formula; space group; case; method; total magnetic moment per atom [μB per atom]
Co2Mo; Cmcm; (001) surface, slab thickness = 4.1 Å; PBEsol; 0.2